Q: What does PET-OMAD-S (machine-learned potential) give for cubic MgNb3 [#223]?
A: The lowest optical phonon at the zone centre (negative if imaginary) is 85.36 cm⁻¹.

Q: What does PBE give for Tl2Se [P63/mmc] (at 0.5 GPa)?
A: The volume is 30.0 Å³ per atom.

Task: estimate the LDA (VWN) result for orthorhombic Fe4Co3Ni [#65].
Answer: net moment 2.09 μB per atom

Q: What does revPBE give for Li2VNbO6 [R3]?
A: The hole mass (harmonic mean over directions) is 2.133 m_e.

Q: What does r2SCAN give for tetragonal ZrTaC2 [#123]?
A: The volume is 12.0 Å³ per atom.

Task: estimate the r2SCAN result for monoclinic Co2NiSi6 [#15].
Answer: density of states within about 0.4 eV of the Fermi level 0.217 states/eV per atom

Q: What does HSE06@PBE give for LuNbO4 [P-4m2]?
A: The calculated band gap is 3.93 eV.

Q: What does PET-OMat-S (machine-learned potential) give for tetragonal AgLiBeS2 [#119]?
A: The energy of formation is -0.56 eV per atom.

Task: estimate the GFN1-xTB (tight binding) result for omega-titanium (biaxially strained by -1.6% in the (11-20) plane).
Answer: lowest optical phonon at the zone centre (negative if imaginary) -48.52 cm⁻¹

Task: estimate the PBEsol result for monoclinic ordered Ta3.5Nb0.5CN [#6] (biaxially strained by -2.4% in the (010) plane).
Answer: calculated band gap 0.00 eV

Task: estimate the PET-OMat-S (machine-learned potential) result for a sheet of InSbSeTe2 (biaxially strained in plane by -0.5%).
Answer: energy relative to the unstrained cell 0.379 meV/atom and mean in-plane stress, positive in tension -0.397 N/m

Task: estimate the PET-MAD-S 1.6+D3(BJ) (machine-learned potential) result for rhombohedral Ru4Ge3C [#146].
Answer: volume 13.4 Å³ per atom